Relaxed structures from a DFT study of interstitial O at the threading edge (a-type) dislocation in AlN (P63mc)

They can include metastable forms and reference structures, such as a clean host or a free molecule. Learned potentials proposed many of the starting structures, and made any amorphous part.

The defect in the perfect supercell (Al336N336O), relaxed in r2SCAN:
673
Lattice="17.088 -18.8346 0 20.1949 18.8346 0 0 0 9.9566" pbc="T T T"
Al 32.601 -0.94 0.009
Al 31.042 1.782 0.006
Al 29.471 4.482 0.004
Al 34.131 1.719 0.083
Al 32.535 4.479 0.064
N 15.518 -14.367 1.791
N 17.11 -11.653 1.847
N 17.083 -17.078 1.877
N 21.766 -14.354 1.879
N 18.677 -14.339 1.871
N 10.865 -11.667 1.887
N 13.964 -11.662 1.855
N 20.208 -11.657 1.871
N 23.311 -11.662 1.878
N 9.317 -8.976 1.884
N 12.424 -8.975 1.878
N 15.533 -8.972 1.868
N 18.651 -8.963 1.872
N 21.755 -8.969 1.877
N 24.859 -8.973 1.881
N 7.765 -6.285 1.884
N 10.871 -6.285 1.881
N 13.978 -6.283 1.877
N 17.087 -6.28 1.876
N 20.199 -6.277 1.879
N 23.303 -6.281 1.882
N 26.408 -6.285 1.885
N 29.513 -6.289 1.888
N 6.212 -3.595 1.883
N 9.319 -3.595 1.882
N 12.425 -3.594 1.88
N 15.532 -3.592 1.88
N 18.639 -3.59 1.881
N 21.747 -3.589 1.883
N 24.852 -3.593 1.886
N 27.957 -3.597 1.89
N 31.061 -3.602 1.894
N 1.553 -0.909 1.884
N 4.66 -0.905 1.882
N 7.768 -0.905 1.881
N 10.873 -0.904 1.881
N 13.979 -0.903 1.881
N 17.085 -0.901 1.882
N 20.191 -0.9 1.884
N 23.297 -0.901 1.887
N 26.401 -0.904 1.891
N 29.505 -0.909 1.897
N 32.607 -0.916 1.906
N 35.723 -0.906 1.893
N 3.109 1.786 1.876
N 6.218 1.786 1.88
N 9.323 1.787 1.881
N 12.428 1.787 1.882
N 15.532 1.789 1.883
N 18.637 1.79 1.885
N 21.742 1.79 1.887
N 24.846 1.789 1.89
N 27.949 1.785 1.896
N 31.057 1.779 1.905
N 7.777 4.479 1.881
N 10.879 4.478 1.882
N 13.982 4.479 1.884
N 17.085 4.48 1.885
N 20.189 4.481 1.886
N 23.292 4.481 1.889
N 26.393 4.48 1.892
N 29.493 4.476 1.902
N 32.581 4.484 1.945
N 9.326 7.17 1.882
N 12.43 7.169 1.884
N 15.534 7.17 1.885
N 18.638 7.171 1.887
N 21.743 7.172 1.887
N 24.848 7.172 1.889
N 27.954 7.169 1.89
N 10.875 9.859 1.885
N 13.981 9.859 1.887
N 17.086 9.861 1.887
N 20.191 9.862 1.887
N 23.297 9.862 1.887
N 26.404 9.86 1.886
N 15.532 12.549 1.89
N 18.638 12.551 1.889
N 21.745 12.553 1.887
N 24.852 12.55 1.885
N 17.082 15.239 1.894
N 20.19 15.242 1.889
N 23.3 15.24 1.885
N 34.159 1.745 1.963
Al 13.987 -15.242 2.425
Al 17.094 -15.243 2.369
Al 15.543 -12.566 2.373
Al 20.207 -15.248 2.468
Al 18.652 -12.556 2.461
Al 21.755 -12.56 2.465
Al 12.425 -12.55 2.486
Al 10.873 -9.871 2.472
Al 13.984 -9.874 2.459
Al 17.094 -9.867 2.45
Al 20.2 -9.867 2.463
Al 23.304 -9.871 2.468
Al 26.408 -9.873 2.472
Al 9.32 -7.181 2.472
Al 12.427 -7.182 2.468
Al 15.534 -7.181 2.463
Al 18.643 -7.175 2.465
Al 21.748 -7.178 2.469
Al 24.853 -7.182 2.472
Al 27.958 -7.185 2.476
Al 4.66 -4.49 2.474
Al 7.767 -4.491 2.472
Al 10.873 -4.492 2.47
Al 13.979 -4.491 2.468
Al 17.086 -4.489 2.468
Al 20.193 -4.487 2.47
Al 23.297 -4.49 2.473
Al 26.401 -4.494 2.477
Al 29.506 -4.499 2.48
Al 3.109 -1.8 2.473
Al 6.214 -1.8 2.471
Al 9.32 -1.801 2.471
Al 12.426 -1.801 2.47
Al 15.532 -1.8 2.471
Al 18.637 -1.799 2.472
Al 21.742 -1.798 2.474
Al 24.845 -1.801 2.478
Al 27.948 -1.806 2.482
Al 31.051 -1.815 2.487
Al 34.173 -1.806 2.485
Al 1.56 0.891 2.469
Al 4.663 0.892 2.468
Al 7.769 0.89 2.47
Al 10.875 0.889 2.471
Al 13.979 0.89 2.472
Al 17.084 0.891 2.473
Al 20.188 0.892 2.475
Al 23.292 0.891 2.477
Al 26.394 0.888 2.482
Al 29.496 0.884 2.487
Al 32.594 0.871 2.509
Al 35.741 0.881 2.498
Al 6.223 3.582 2.47
Al 9.325 3.58 2.471
Al 12.429 3.58 2.472
Al 15.533 3.581 2.474
Al 18.636 3.582 2.475
Al 21.739 3.583 2.477
Al 24.841 3.583 2.48
Al 27.941 3.581 2.485
Al 31.04 3.578 2.505
Al 7.771 6.272 2.47
Al 10.876 6.271 2.472
Al 13.981 6.271 2.474
Al 17.085 6.272 2.475
Al 20.19 6.274 2.476
Al 23.295 6.275 2.478
Al 26.4 6.276 2.48
Al 29.508 6.276 2.482
Al 12.426 8.961 2.475
Al 15.533 8.962 2.476
Al 18.639 8.964 2.477
Al 21.745 8.965 2.477
Al 24.851 8.966 2.477
Al 27.959 8.965 2.476
Al 13.978 11.65 2.478
Al 17.086 11.652 2.478
Al 20.193 11.655 2.477
Al 23.299 11.656 2.476
Al 26.407 11.655 2.474
Al 15.53 14.338 2.482
Al 18.64 14.343 2.48
Al 21.747 14.346 2.476
Al 20.197 17.035 2.477
N 17.125 -15.268 4.266
N 15.549 -12.513 4.264
N 17.097 -9.846 4.346
N 13.994 -15.251 4.39
N 20.213 -15.255 4.364
N 12.429 -12.565 4.386
N 18.649 -12.558 4.362
N 21.757 -12.56 4.364
N 10.872 -9.876 4.373
N 13.981 -9.867 4.361
N 20.201 -9.865 4.362
N 23.306 -9.869 4.368
N 26.41 -9.872 4.372
N 9.318 -7.183 4.372
N 12.425 -7.181 4.368
N 15.534 -7.173 4.362
N 18.645 -7.167 4.362
N 21.75 -7.176 4.368
N 24.854 -7.18 4.372
N 27.959 -7.183 4.375
N 4.658 -4.49 4.374
N 7.766 -4.492 4.372
N 10.872 -4.492 4.37
N 13.979 -4.488 4.368
N 17.086 -4.485 4.367
N 20.194 -4.483 4.369
N 23.299 -4.488 4.373
N 26.403 -4.492 4.376
N 29.508 -4.495 4.379
N 3.105 -1.8 4.373
N 6.214 -1.802 4.371
N 9.321 -1.802 4.371
N 12.426 -1.8 4.37
N 15.532 -1.798 4.37
N 18.638 -1.796 4.371
N 21.744 -1.796 4.373
N 24.848 -1.8 4.377
N 27.951 -1.804 4.382
N 31.055 -1.808 4.385
N 34.172 -1.799 4.387
N 1.56 0.888 4.367
N 4.667 0.888 4.368
N 7.772 0.888 4.37
N 10.876 0.889 4.371
N 13.98 0.891 4.371
N 17.085 0.892 4.372
N 20.189 0.893 4.374
N 23.293 0.892 4.377
N 26.396 0.889 4.381
N 29.5 0.884 4.389
N 32.602 0.883 4.416
N 35.721 0.895 4.411
N 6.226 3.579 4.368
N 9.328 3.58 4.37
N 12.43 3.581 4.372
N 15.534 3.582 4.373
N 18.637 3.583 4.374
N 21.741 3.583 4.376
N 24.843 3.582 4.379
N 27.945 3.578 4.383
N 31.05 3.571 4.399
N 7.773 6.272 4.369
N 10.877 6.272 4.372
N 13.982 6.272 4.373
N 17.087 6.273 4.375
N 20.191 6.274 4.376
N 23.296 6.274 4.377
N 26.402 6.274 4.379
N 29.511 6.272 4.382
N 12.428 8.963 4.374
N 15.534 8.963 4.376
N 18.639 8.965 4.376
N 21.745 8.965 4.376
N 24.851 8.965 4.376
N 27.958 8.963 4.376
N 13.979 11.653 4.377
N 17.086 11.654 4.378
N 20.192 11.656 4.377
N 23.298 11.656 4.376
N 26.405 11.654 4.374
N 15.531 14.343 4.382
N 18.638 14.346 4.38
N 21.743 14.348 4.377
N 20.187 17.041 4.381
Al 15.6 -14.31 4.804
Al 17.107 -17.018 4.936
Al 14.004 -11.669 4.935
Al 17.099 -11.642 4.933
Al 15.54 -8.97 4.946
Al 18.649 -8.962 4.949
Al 34.163 1.794 4.884
Al 18.648 -14.36 4.953
Al 21.76 -14.354 4.956
Al 10.875 -11.666 4.971
Al 20.202 -11.662 4.953
Al 23.306 -11.664 4.957
Al 9.32 -8.976 4.963
Al 12.43 -8.976 4.955
Al 21.751 -8.972 4.956
Al 24.856 -8.975 4.96
Al 7.766 -6.285 4.962
Al 10.874 -6.285 4.959
Al 13.98 -6.283 4.955
Al 17.088 -6.28 4.954
Al 20.197 -6.277 4.957
Al 23.3 -6.283 4.961
Al 26.405 -6.287 4.964
Al 29.511 -6.291 4.967
Al 6.214 -3.594 4.962
Al 9.32 -3.595 4.96
Al 12.426 -3.594 4.959
Al 15.532 -3.593 4.958
Al 18.639 -3.591 4.959
Al 21.745 -3.59 4.961
Al 24.849 -3.595 4.965
Al 27.953 -3.6 4.968
Al 31.06 -3.606 4.97
Al 1.556 -0.898 4.962
Al 4.662 -0.902 4.96
Al 7.768 -0.904 4.96
Al 10.873 -0.904 4.96
Al 13.979 -0.903 4.96
Al 17.084 -0.902 4.961
Al 20.189 -0.901 4.962
Al 23.294 -0.902 4.965
Al 26.397 -0.905 4.969
Al 29.5 -0.911 4.974
Al 32.61 -0.926 4.971
Al 35.727 -0.903 4.979
Al 3.116 1.793 4.956
Al 6.219 1.788 4.958
Al 9.323 1.787 4.96
Al 12.427 1.787 4.961
Al 15.532 1.788 4.962
Al 18.636 1.789 4.963
Al 21.74 1.789 4.965
Al 24.842 1.789 4.968
Al 27.943 1.787 4.972
Al 31.041 1.786 4.982
Al 7.774 4.478 4.959
Al 10.877 4.478 4.961
Al 13.981 4.478 4.962
Al 17.084 4.479 4.964
Al 20.188 4.48 4.965
Al 23.291 4.481 4.967
Al 26.392 4.481 4.969
Al 29.494 4.482 4.971
Al 32.619 4.476 4.96
Al 9.323 7.168 4.96
Al 12.428 7.168 4.963
Al 15.533 7.169 4.964
Al 18.638 7.17 4.965
Al 21.743 7.172 4.966
Al 24.848 7.173 4.967
Al 27.956 7.172 4.968
Al 10.873 9.857 4.963
Al 13.979 9.857 4.965
Al 17.086 9.859 4.966
Al 20.192 9.862 4.966
Al 23.298 9.863 4.965
Al 26.406 9.862 4.965
Al 15.532 12.546 4.968
Al 18.64 12.55 4.967
Al 21.746 12.554 4.965
Al 24.853 12.552 4.964
Al 17.085 15.236 4.971
Al 20.193 15.245 4.967
Al 23.301 15.243 4.964
N 15.953 -14.03 6.572
N 17.09 -17.035 6.834
N 13.981 -11.669 6.842
N 20.22 -11.653 6.849
N 17.152 -11.56 6.83
N 15.534 -8.96 6.848
N 18.668 -8.935 6.847
N 18.722 -14.364 6.854
N 21.786 -14.353 6.853
N 10.873 -11.678 6.87
N 23.316 -11.661 6.856
N 9.319 -8.979 6.863
N 12.423 -8.976 6.854
N 21.759 -8.966 6.855
N 24.861 -8.972 6.86
N 7.765 -6.287 6.862
N 10.871 -6.286 6.859
N 13.976 -6.28 6.855
N 17.088 -6.275 6.855
N 20.204 -6.268 6.856
N 23.305 -6.279 6.86
N 26.408 -6.285 6.864
N 29.512 -6.291 6.866
N 6.212 -3.596 6.861
N 9.319 -3.596 6.86
N 12.424 -3.593 6.859
N 15.531 -3.59 6.858
N 18.64 -3.588 6.859
N 21.749 -3.586 6.861
N 24.853 -3.592 6.864
N 27.957 -3.598 6.868
N 31.06 -3.61 6.869
N 1.548 -0.901 6.861
N 4.661 -0.907 6.86
N 7.768 -0.906 6.86
N 10.873 -0.904 6.86
N 13.979 -0.902 6.86
N 17.085 -0.9 6.86
N 20.191 -0.899 6.862
N 23.297 -0.9 6.865
N 26.401 -0.904 6.869
N 29.505 -0.911 6.875
N 32.604 -0.94 6.87
N 35.706 -0.869 6.881
O 34.059 1.691 6.857
N 3.12 1.783 6.856
N 6.222 1.785 6.859
N 9.325 1.786 6.86
N 12.428 1.787 6.86
N 15.532 1.789 6.861
N 18.637 1.79 6.863
N 21.741 1.791 6.865
N 24.844 1.79 6.868
N 27.945 1.786 6.873
N 31.049 1.776 6.888
N 32.539 4.44 6.864
N 7.784 4.479 6.857
N 10.881 4.479 6.86
N 13.982 4.479 6.862
N 17.085 4.48 6.863
N 20.188 4.481 6.864
N 23.289 4.482 6.866
N 26.385 4.482 6.868
N 29.467 4.481 6.869
N 9.328 7.17 6.86
N 12.43 7.169 6.862
N 15.534 7.17 6.864
N 18.638 7.171 6.865
N 21.742 7.173 6.865
N 24.847 7.173 6.867
N 27.953 7.171 6.867
N 10.876 9.858 6.863
N 13.981 9.859 6.865
N 17.086 9.861 6.866
N 20.191 9.863 6.866
N 23.297 9.864 6.865
N 26.404 9.861 6.864
N 15.533 12.548 6.868
N 18.638 12.553 6.867
N 21.743 12.556 6.865
N 24.852 12.552 6.864
N 17.085 15.241 6.871
N 23.298 15.242 6.863
N 20.185 15.252 6.867
Al 20.238 -15.251 7.449
Al 18.656 -12.557 7.418
Al 21.76 -12.56 7.442
Al 15.6 -12.454 7.421
Al 10.876 -9.876 7.45
Al 13.983 -9.868 7.436
Al 20.202 -9.863 7.439
Al 23.306 -9.87 7.446
Al 17.117 -9.817 7.44
Al 9.32 -7.183 7.45
Al 12.427 -7.182 7.446
Al 15.533 -7.173 7.442
Al 18.651 -7.159 7.444
Al 21.75 -7.176 7.446
Al 10.873 -4.492 7.449
Al 13.978 -4.489 7.447
Al 17.086 -4.485 7.447
Al 20.195 -4.482 7.449
Al 6.215 -1.801 7.45
Al 9.321 -1.802 7.449
Al 12.426 -1.801 7.449
Al 15.531 -1.799 7.449
Al 1.562 0.9 7.439
Al 4.668 0.888 7.449
Al 7.772 0.889 7.449
Al 10.875 0.889 7.449
Al 6.233 3.581 7.447
Al 9.329 3.58 7.449
Al 7.774 6.272 7.448
Al 17.128 -15.232 7.479
Al 12.438 -12.579 7.453
Al 26.409 -9.874 7.45
Al 24.853 -7.182 7.451
Al 27.957 -7.187 7.454
Al 4.658 -4.489 7.452
Al 7.767 -4.492 7.45
Al 23.298 -4.489 7.452
Al 26.401 -4.495 7.455
Al 29.504 -4.504 7.458
Al 3.106 -1.797 7.45
Al 18.637 -1.797 7.45
Al 21.743 -1.797 7.453
Al 24.845 -1.802 7.456
Al 27.946 -1.809 7.461
Al 31.042 -1.832 7.465
Al 34.173 -1.81 7.47
Al 32.516 0.794 7.487
Al 13.98 0.89 7.45
Al 17.084 0.891 7.451
Al 20.188 0.892 7.453
Al 23.291 0.892 7.456
Al 26.39 0.888 7.46
Al 29.479 0.877 7.471
Al 35.765 0.924 7.471
Al 12.43 3.58 7.451
Al 15.533 3.581 7.452
Al 18.636 3.583 7.453
Al 21.738 3.583 7.455
Al 24.836 3.583 7.458
Al 27.924 3.582 7.463
Al 30.981 3.582 7.474
Al 10.877 6.271 7.45
Al 13.981 6.271 7.452
Al 17.086 6.273 7.453
Al 20.19 6.274 7.455
Al 23.294 6.276 7.456
Al 26.398 6.277 7.457
Al 29.504 6.277 7.46
Al 12.427 8.961 7.453
Al 15.533 8.962 7.454
Al 18.639 8.964 7.455
Al 21.744 8.966 7.455
Al 24.85 8.967 7.455
Al 27.958 8.966 7.454
Al 13.978 11.649 7.456
Al 17.087 11.652 7.456
Al 20.193 11.655 7.455
Al 23.298 11.658 7.454
Al 26.406 11.655 7.452
Al 15.531 14.337 7.46
Al 18.64 14.343 7.458
Al 21.745 14.351 7.454
Al 20.191 17.047 7.456
Al 33.867 3.442 7.647
N 15.289 -14.797 7.67
N 20.241 -15.256 9.346
N 18.662 -12.553 9.323
N 21.763 -12.559 9.344
N 15.552 -12.518 9.32
N 10.871 -9.876 9.35
N 13.976 -9.87 9.334
N 20.203 -9.861 9.34
N 23.307 -9.868 9.346
N 26.411 -9.872 9.35
N 17.1 -9.847 9.338
N 12.425 -7.182 9.346
N 15.533 -7.175 9.342
N 18.646 -7.166 9.344
N 21.75 -7.175 9.346
N 10.872 -4.492 9.348
N 13.979 -4.489 9.347
N 17.086 -4.485 9.346
N 20.194 -4.482 9.348
N 6.215 -1.803 9.35
N 9.321 -1.802 9.349
N 12.426 -1.801 9.348
N 15.532 -1.798 9.348
N 18.638 -1.796 9.35
N 1.559 0.878 9.34
N 4.667 0.886 9.348
N 7.772 0.887 9.348
N 10.876 0.889 9.349
N 13.981 0.89 9.35
N 35.698 0.907 9.35
N 6.235 3.579 9.347
N 9.331 3.579 9.349
N 7.775 6.272 9.348
N 17.201 -15.279 9.405
N 12.418 -12.587 9.353
N 9.318 -7.183 9.35
N 24.855 -7.18 9.35
N 27.959 -7.184 9.353
N 4.658 -4.491 9.352
N 7.766 -4.492 9.35
N 23.299 -4.488 9.351
N 26.403 -4.492 9.354
N 29.506 -4.498 9.357
N 3.107 -1.803 9.35
N 21.743 -1.796 9.352
N 24.847 -1.8 9.355
N 27.95 -1.806 9.36
N 31.05 -1.818 9.363
N 34.167 -1.804 9.367
N 32.59 0.847 9.359
N 17.085 0.892 9.351
N 20.189 0.893 9.352
N 23.292 0.892 9.355
N 26.394 0.887 9.359
N 29.495 0.881 9.367
N 12.431 3.58 9.35
N 15.534 3.582 9.351
N 18.637 3.583 9.353
N 21.739 3.583 9.354
N 24.839 3.582 9.357
N 27.93 3.577 9.362
N 31.004 3.572 9.371
N 10.878 6.272 9.35
N 13.982 6.272 9.352
N 17.086 6.273 9.353
N 20.191 6.274 9.354
N 23.295 6.274 9.355
N 26.399 6.274 9.357
N 29.503 6.27 9.36
N 12.428 8.962 9.352
N 15.534 8.963 9.354
N 18.639 8.964 9.354
N 21.744 8.966 9.355
N 24.85 8.966 9.355
N 27.957 8.964 9.354
N 13.979 11.652 9.355
N 17.086 11.654 9.356
N 20.192 11.656 9.355
N 23.298 11.656 9.354
N 26.405 11.654 9.352
N 15.53 14.341 9.359
N 18.638 14.345 9.358
N 21.743 14.348 9.354
N 20.186 17.04 9.355
N 33.97 3.455 9.517
Al 15.496 -14.415 9.649
Al 17.108 -17.045 9.943
Al 21.774 -14.353 9.937
Al 18.694 -14.342 9.938
Al 10.871 -11.667 9.941
Al 13.986 -11.671 9.917
Al 17.109 -11.656 9.912
Al 20.205 -11.659 9.924
Al 23.309 -11.663 9.935
Al 9.32 -8.976 9.94
Al 12.429 -8.976 9.934
Al 15.536 -8.975 9.925
Al 18.651 -8.963 9.931
Al 21.752 -8.971 9.934
Al 24.856 -8.975 9.938
Al 7.766 -6.285 9.94
Al 10.873 -6.286 9.937
Al 13.98 -6.284 9.934
Al 17.087 -6.281 9.933
Al 20.197 -6.277 9.936
Al 23.301 -6.283 9.939
Al 26.405 -6.288 9.942
Al 29.51 -6.293 9.946
Al 6.214 -3.594 9.94
Al 9.32 -3.595 9.939
Al 12.426 -3.594 9.937
Al 15.532 -3.593 9.936
Al 18.638 -3.591 9.937
Al 21.745 -3.59 9.94
Al 24.849 -3.595 9.943
Al 27.953 -3.601 9.947
Al 1.558 -0.904 9.94
Al 4.662 -0.904 9.938
Al 7.768 -0.904 9.938
Al 10.874 -0.904 9.938
Al 13.979 -0.903 9.938
Al 17.084 -0.902 9.939
Al 20.189 -0.901 9.941
Al 23.293 -0.902 9.944
Al 26.396 -0.906 9.948
Al 35.725 -0.901 9.947
Al 3.113 1.792 9.932
Al 6.219 1.787 9.936
Al 9.324 1.786 9.938
Al 12.428 1.787 9.939
Al 15.532 1.788 9.94
Al 18.636 1.789 9.941
Al 21.739 1.789 9.944
Al 24.841 1.789 9.947
Al 7.779 4.479 9.938
Al 10.879 4.478 9.939
Al 13.981 4.478 9.941
Al 17.084 4.479 9.942
Al 20.187 4.48 9.943
Al 23.288 4.481 9.946
Al 26.385 4.482 9.95
Al 9.324 7.168 9.939
Al 12.428 7.168 9.941
Al 15.533 7.169 9.943
Al 18.638 7.17 9.943
Al 21.742 7.172 9.944
Al 24.847 7.173 9.945
Al 27.952 7.173 9.947
Al 10.873 9.856 9.942
Al 13.979 9.857 9.944
Al 17.086 9.859 9.944
Al 20.192 9.861 9.944
Al 23.298 9.863 9.944
Al 26.405 9.862 9.943
Al 15.531 12.545 9.947
Al 18.64 12.549 9.946
Al 21.746 12.553 9.943
Al 24.853 12.552 9.942
Al 20.192 15.244 9.945
Al 23.302 15.241 9.942
Al 31.058 -3.611 9.952
Al 29.498 -0.914 9.955
Al 27.941 1.786 9.954
Al 17.085 15.232 9.952
